Within DFT-HSE06, a substitutional Zr impurity at the Hf site adjacent to a substitutional S impurity at the O site in monoclinic HfO2 (global-minimum configuration found for each charge state) (remark: the supercell may bias an open shell's anisotropy; not checked against measurements) is found to have a sensitivity of the defect formation energy to biaxial tensile strain in the (001) plane, charge state -1, electron chemical potential at the VBM of -328 meV/% and a strain derivative of the defect formation energy under uniaxial tension along [100], charge state -1, Fermi level at the VBM of -69 meV/%.
Within DFT-r2SCAN, a substitutional Zn impurity at the Al site adjacent to a substitutional Mg impurity at the Al site in sapphire (Al2O3) (global-minimum configuration found for each charge state) (remark: the supercell may bias an open shell's anisotropy; not checked against measurements) is found to have a sensitivity of the defect formation energy to biaxial tensile strain in the (001) plane, charge state -1, electron chemical potential at the VBM of -317 meV/%, a strain derivative of the defect formation energy for uniaxial stress along [100] (tensile strain positive), charge state -1, EF at the VBM, minimum over defect orientations of -134 meV/% and a max. dE_f/dε over orientations (uniaxial stress ∥ [100], tensile ε > 0, q = -1, EF = E_VBM) of -94 meV/%.